BaIn₄Zn [Cmcm] / r²SCAN / ħω_p (intraband, unscreened): 4.61 eV / lowest unscreened intraband plasma energy over electric-field directions: 3.83 eV / lowest plasmon energy ħω_pl: 10.64 eV / plasmonic figure of merit −ε′/ε″ at 633 nm: 0.83 / percentage of solar radiation absorbed by an opaque slab: 26 % / daylight transmittance of a 10 nm film: 20 %
As₂CdMg₂ [P3m1] / HSE / calculated smallest valence-to-conduction band separation at the same k-point: 0.99 eV / calculated energy gap including spin-orbit interaction: 0.90 eV
AgS₈Y₅ [I4̄] / r²SCAN / average volume per atom: 21 Å3/atom
Cu₂Sc₃Zn₇ [R3̄m] / r²SCAN / lightness (L*): 74 / CIE a*: 11 / colour coordinate b*: 8 / CIELAB chroma: 14